First-principles data

formula & system & theory & result \\
\hline
gaseous Fe(C2Me2)(CO)3 & name: (2-butyne)tricarbonyliron & ωB97M-V//ωB97X-D3(BJ) & Fe 3d weight in the hole orbital created by vertical ionization 75 %; C 2p weight in the hole orbital created by vertical ionization 13 %; O 2p weight in the hole orbital created by vertical ionization 9 %; r.m.s. radius of the orbital that loses an electron on vertical ionisation 1.3 Å \\
gaseous FeCl2(CO)2 & name: dicarbonyldichloroiron & ωB97M-V//ωB97X-D3(BJ) & Fe 3d weight in the hole orbital created by vertical ionization 89 %; C 2p weight in the hole orbital created by vertical ionization 5 %; r.m.s. radius of the orbital that loses an electron on vertical ionisation 1.1 Å \\